Simulation summary

Ga3InB2P6 [P3m1], neutral V_P (site 1 of 6), simulation box of 36 atoms by DFT (PBEsol) → maximum local spin moment 0.128 Bohr magnetons
W2Mo3 [C2/m] by DFT (PBEsol) → density of states within about 0.2 eV of the Fermi energy 0.528 states/eV per atom